According to r²SCAN, In2MoO3 (space group P3, no. 143) has a formation energy from the elements of -1.5 eV per atom.
At the r²SCAN level, the (100) surface of ZnGa2Sb2Te (space group Imm2) shows a surface energy σ of 0.5 J/m2.